Computed values

addition reaction Nb((CH3)3CN)(N(CH3)2)3(g) + NH3(g) → Nb((CH3)3CNH)(N(CH3)2)3(NH2)(g) | transition-state theory with Eckart tunneling on ωB97M-V//ωB97X-D3(BJ) (remark: not checked against measurements; may be far slower at low pressure) | log10 P_rxn (per collision, T = 100 °C, high-pressure limit): -14.5 | log10 P_rxn (per collision, T = 200 °C, high-pressure limit): -12.5 | log10 P_rxn (per collision, T = 300 °C, high-pressure limit): -11.1 | log10 P_rxn (per collision, T = 400 °C, high-pressure limit): -10.0
ZnCl2 + SiH3 → ZnCl + SiH3Cl (abstraction, gas phase) | transition-state theory with Eckart tunneling on ωB97M-V//ωB97X-D3(BJ) | log10 P_rxn (per collision, T = 100 °C, high-pressure limit): -4.2 | log10 P_rxn (per collision, T = 200 °C, high-pressure limit): -4.0 | log10 P_rxn (per collision, T = 300 °C, high-pressure limit): -3.8 | log10 P_rxn (per collision, T = 400 °C, high-pressure limit): -3.7
bare Mo(110), reaction Mo(PhEt)2 → C16H19Mo* + H* (by C-H scission; Mo(PhEt)2 = bis(ethylbenzene)molybdenum) at a full inhibitor layer of bis(dimethylamino)dimethylsilane (bound by SiMe2(NMe2)2 → SiC6H17N2* + ½ H2; 2.0 per nm²), less one molecule per cell,, 1.54 nm² cell, gas at 10 Pa | transition-state theory on r²SCAN+rVV10 (remark: not checked against measurements; a spectator ligand has slipped on or left its metal; a structure isn't fully relaxed; with estimated vibrations) | log10 of the reaction probability at 250 °C: 0.0
gas-phase reaction CoCp(CO)2 + SiH(NH2)3 → CoH(CO)2 + Si(NH2)3(cyclo[CHCHCHCHCH]), second reactant: a molecular model of a hydride on nitride; surface modeled: silicon nitride | transition-state theory with Eckart tunneling on ωB97M-V//ωB97X-D3(BJ) (remark: not checked against measurements; another of the model's groups binds in the highest saddle, which may lie too low; needs a change of spin, so may be far slower) | log10 reaction probability per collision (100 °C, triplet channel, high-pressure limit): -22.5 | log10 reaction probability per collision (200 °C, triplet channel, high-pressure limit): -18.9 | log10 reaction probability per collision (300 °C, triplet channel, high-pressure limit): -16.6 | log10 reaction probability per collision (400 °C, triplet channel, high-pressure limit): -15.0
amorphous Al2O3 surface bearing 7.2 OH groups per nm², reaction O-H* + AlMe2(OiPr) → O-AlMe2* + iPrOH (AlMe2(OiPr) = isopropoxodimethylaluminium), 1.11 nm² periodic slab, gas held at 10 Pa | transition-state theory on optB88-vdW//r²SCAN+rVV10 (remark: r2SCAN+rVV10 missed its lab check on sticking probabilities; an unconfirmed saddle; one patch of a glass that a learned potential made; the slab has a lower form; with estimated vibrations) | log10 of the reaction probability at 250 °C: 0.0
amorphous SiO2 with 4.1 OH nm⁻² after the reaction O-H* + MoCl5 → O-MoCl4* + HCl, reaction MoCl4* + H2 → MoHCl3* + HCl, 1.45 nm² periodic slab, gas held at 10 Pa | transition-state theory on rev-vdW-DF2//r²SCAN+rVV10 (remark: not checked against measurements; from a constrained structure, not a true saddle; one patch of a glass that a learned potential made; the precursor's own reaction is doubtful; the slab has a lower form; with estimated vibrations) | log10 of the reaction probability at 250 °C: -10.5
a-Si3N4 with 4.3 NH2/nm² and 4.3 NH/nm², reaction N-H* + SiHCl3 → N-SiHCl2* + HCl, 1.16 nm² periodic slab, gas held at 10 Pa | transition-state theory on HSE06-D3(BJ)//r²SCAN+rVV10 (remark: r2SCAN+rVV10 missed its lab check on sticking probabilities; its edge-sharing tetrahedra may be unusually reactive; one patch of a glass that a learned potential made; the slab has a lower form) | log10 of the reaction probability at 250 °C: -0.3
homogeneous gas reaction in which Rh(CH2CHCH2)(CO)2 oxidatively adds H2 to afford RhH2(CH2CHCH2)(CO)2 | transition-state theory with Eckart tunneling on ωB97M-V//ωB97X-D3(BJ) (remark: this method missed its lab check on rates; may be far slower at low pressure) | log10 P_rxn (per collision, T = 100 °C, high-pressure limit): -9.5 | log10 P_rxn (per collision, T = 200 °C, high-pressure limit): -8.2 | log10 P_rxn (per collision, T = 300 °C, high-pressure limit): -7.3 | log10 P_rxn (per collision, T = 400 °C, high-pressure limit): -6.8
homogeneous gas-phase protolytic reaction between MoF6 and H2O2 producing Mo(OOH)F5 and HF | transition-state theory with Eckart tunneling on ωB97M-V//ωB97X-D3(BJ) (remark: this method missed its lab check on rates) | log10 P_rxn (per collision, T = 100 °C, high-pressure limit): -12.9 | log10 P_rxn (per collision, T = 200 °C, high-pressure limit): -11.2 | log10 P_rxn (per collision, T = 300 °C, high-pressure limit): -10.0 | log10 P_rxn (per collision, T = 400 °C, high-pressure limit): -9.2
bare TiN(100) slab, reaction Mo(PhEt)2 → C16H19Mo* + H* (by C-H scission, on the surface's metal atoms; Mo(PhEt)2 = bis(ethylbenzene)molybdenum) at a full inhibitor layer of 3-hexyne (bound by hexyne → C6H9* + ½ H2; 2.8 per nm²), less one molecule per cell,, 1.78 nm² periodic slab, gas held at 10 Pa | transition-state theory on optB88-vdW//r²SCAN+rVV10 (remark: not checked against measurements; a structure isn't fully relaxed; an unconfirmed saddle; with estimated vibrations) | log10 of the reaction probability at 250 °C: -8.0
gas-phase abstraction Ru(EtCp)2 + OH → Ru(cyclo[C(CHCH3)CHCHCHCH])(EtCp) + H2O | transition-state theory with Eckart tunneling on ωB97M-V//ωB97X-D3(BJ) (remark: not checked against measurements; overstated, as the saddle lies below the reactants) | log10 P_rxn (per collision, T = 100 °C, high-pressure limit): -2.1 | log10 P_rxn (per collision, T = 200 °C, high-pressure limit): -2.5 | log10 P_rxn (per collision, T = 300 °C, high-pressure limit): -2.7 | log10 P_rxn (per collision, T = 400 °C, high-pressure limit): -2.9
the gas-phase ligand exchange CrO2Cl2 + Si2H6 → CrH(O)2Cl + SiH3SiH2Cl | transition-state theory with Eckart tunneling on ωB97M-V//ωB97X-D3(BJ) (remark: not checked against measurements) | log10 P_rxn (per collision, T = 100 °C, high-pressure limit): -18.7 | log10 P_rxn (per collision, T = 200 °C, high-pressure limit): -15.8 | log10 P_rxn (per collision, T = 300 °C, high-pressure limit): -13.9 | log10 P_rxn (per collision, T = 400 °C, high-pressure limit): -12.5